DFT results

[HSE06 hybrid DFT] monoclinic HfO2 (space group P2_1/c, no. 14), substitutional niobium impurity at the hafnium site, net spin 0 μB at charge +1 and 1 μB at charge 0 (remark: the host also self-traps holes; such barriers missed their lab check, and real ones can be far lower): classical capture barrier from the configuration-coordinate curves (hole capture at charge 0) = 2.43 eV, Marcus capture barrier (hole capture at charge 0) = 2.18 eV
[DD-r²SCAN] diamond cubic Si (space group Fd-3m, no. 227), substitutional palladium atom, net spin 0 μB at charge 0 and 1 μB at charge -1 (remark: the spin is unsure; the carrier changes its orbital on the way; from an extrapolated curve; such barriers missed their lab check, and real ones can be far lower): classical capture barrier from the configuration-coordinate curves (electron capture at charge 0) = 0.05 eV
[r2SCAN meta-GGA] alpha-quartz SiO2 (space group P3221), interstitial O, net spin 1 μB at charge -1 and 0 μB at charge -2, in a metastable form at charge -2 (remark: the carrier changes its orbital on the way; such barriers missed their lab check, and real ones can be far lower): classical capture barrier from the configuration-coordinate curves (electron capture at charge -1) = 0.04 eV, Marcus capture barrier (electron capture at charge -1) = 0.08 eV
[DD-r²SCAN] β-Si3N4, substitutional bismuth impurity at the silicon site, net spin 1 μB at charge -2 and 0 μB at charge -3 (remark: it has rearranged away from the named sites; one vibration describes it poorly; such barriers missed their lab check, and real ones can be far lower): classical capture barrier from the configuration-coordinate curves (electron capture at charge -2) = 0.02 eV, Marcus capture barrier (electron capture at charge -2) = 0.00 eV